| Formula | Symmetry | System | Functional | Remark | Result |
|---|---|---|---|---|---|
| freestanding AlN thin film with (101̄0) orientation and 6 cation layers derived from the wurtzite structure (P63mc) | - | p(3×2), clean surfaces, 1 Y on Al sites per 92 Å², dopants in the top cation layer | r2SCAN+rVV10 | not checked against measurements; the k-mesh can miss a band edge | ionization potential (IP) at the face nearest the dopants 4.89 eV; VBM depth below the far-side vacuum level 5.76 eV; electron affinity of the surface near the dopants 2.02 eV; electron affinity Eea of the film face away from the dopants 2.89 eV; theoretical electronic band gap (counting any surface states) 2.9 eV |
| baddeleyite (ZrO₂) | - | C substitutional on O, O site with 3 Zr ligands, mean bond length 2.09 Å, net spin moment 1 μB when the charge is +3 and 2 μB when it is +2 | HISS | it has rearranged away from the named sites; one charge is never the lowest (negative U); the spin is unsure; the carrier changes its orbital on the way; one vibration describes it poorly; from an extrapolated curve; such barriers missed their lab check, and real ones can be far lower | electron capture barrier from Marcus theory (initial charge state +3) 0.02 eV |
| one Zn atom on free-standing monolayer GaSe with one Se vacancy in the upper face | - | at its deepest site | r2SCAN+rVV10 | a lower state that displaces an atom of the sheet isn't counted | z − z_mid, with z_mid the mid-plane of the sheet 1.64 Å; QTAIM charge of Zn 0.03 e; site-projected moment of Zn (Hirshfeld scheme) 0.42 μB; total spin magnetic moment 2 μB |
| bixbyite In₂O₃ | Ia3̄, No. 206 | Ru substitutional on In, In site with 6 O ligands, mean bond length 2.18 Å, net spin moment 3 μB when the charge is +2 and 2 μB when it is +1 | HISS | the host also self-traps holes; such values missed their lab check | vertical PL energy, valence band hole captured by the defect at q = +1 0.71 eV; E_abs for hole photoemission to the valence band from q = +2 (vertical) 2.36 eV |